formula  space group  system  functional  remark  result
zinc-blende carborundum  -  point defect Mo(i)  HSE  a lower state may be missing; this method missed its lab check on levels  zero phonon line (electron capture at charge +2) 1.39 eV; relaxation energy (electron capture at charge +2) 0.75 eV; mean phonon energy (electron capture at charge +2) 57 meV; lower bound on the Huang Rhys factor (electron capture at charge +2) 13.2; classical barrier to nonradiative capture (electron capture at charge +2) 0.14 eV; emission peak if radiative (electron capture at charge +2) 0.65 eV
wurtzite aluminium nitride  -  point defect Mn(i)  HSE  a lower state may be missing; this method missed its lab check on levels  zero phonon line (hole capture at charge -1) 5.20 eV; relaxation energy (hole capture at charge -1) 0.76 eV; mean phonon energy (hole capture at charge -1) 74 meV; lower bound on the Huang Rhys factor (hole capture at charge -1) 10.2; classical barrier to nonradiative capture (hole capture at charge -1) 6.51 eV; emission peak if radiative (hole capture at charge -1) 4.44 eV
wurtzite CdS  P63mc  Zr on Cd's site  r²SCAN+rVV10 with HSE06 band edges + a polaron self-interaction correction  -  zero phonon line (hole capture at charge +1) 1.78 eV; relaxation energy (hole capture at charge +1) 0.37 eV; mean phonon energy (hole capture at charge +1) 37 meV; lower bound on the Huang Rhys factor (hole capture at charge +1) 10.2; classical barrier to nonradiative capture (hole capture at charge +1) 1.31 eV; emission width at 300 K (hole capture at charge +1) 0.35 eV
trigonal Te  P3121  interstitial As  HSE  an unsure finite-size correction; a lower state may be missing; a charge may not be stable; this method missed its lab check on levels  zero phonon line (hole capture at charge 0) 0.36 eV; relaxation energy (hole capture at charge 0) 0.24 eV; mean phonon energy (hole capture at charge 0) 9 meV; lower bound on the Huang Rhys factor (hole capture at charge 0) 27.6; classical barrier to nonradiative capture (hole capture at charge 0) 0.02 eV
rutile tin(IV) oxide  -  point defect Ni(Sn)  r²SCAN with HSE06 band edges  this method missed its lab check on levels  zero phonon line (hole capture at charge -1) 2.01 eV; relaxation energy (hole capture at charge -1) 0.66 eV; mean phonon energy (hole capture at charge -1) 64 meV; lower bound on the Huang Rhys factor (hole capture at charge -1) 10.3; classical barrier to nonradiative capture (hole capture at charge -1) 0.70 eV; emission width at 300 K (hole capture at charge -1) 0.53 eV
2H-molybdenum(IV) selenide  -  point defect B(Mo)  DD-RSH-CAM  a lower state may be missing; this method missed its lab check on levels  zero phonon line (electron capture at charge 0) 0.87 eV; relaxation energy (electron capture at charge 0) 0.03 eV; emission peak if radiative (electron capture at charge 0) 0.84 eV; emission width at 300 K (electron capture at charge 0) 0.09 eV
α-trisilicon tetranitride  -  point defect Fe(Si), Wyckoff position 6c, coordinated by 4 N at an average distance of 1.74 Å  DD-RSH-CAM  this method missed its lab check on levels  zero phonon line (hole capture at charge -2) 4.96 eV; relaxation energy (hole capture at charge -2) 0.73 eV; mean phonon energy (hole capture at charge -2) 109 meV; lower bound on the Huang Rhys factor (hole capture at charge -2) 6.7; classical barrier to nonradiative capture (hole capture at charge -2) 6.15 eV; emission peak if radiative (hole capture at charge -2) 4.23 eV
ferroelectric orthorhombic zirconium(IV) oxide  -  point defect Li(i)  DD-RSH-CAM  the carriers may be the host's own; a lower state may be missing; this method missed its lab check on levels  zero phonon line (hole capture at charge 0) 5.63 eV; relaxation energy (hole capture at charge 0) 1.08 eV; mean phonon energy (hole capture at charge 0) 64 meV; lower bound on the Huang Rhys factor (hole capture at charge 0) 17.0; classical barrier to nonradiative capture (hole capture at charge 0) 4.80 eV; emission peak if radiative (hole capture at charge 0) 4.55 eV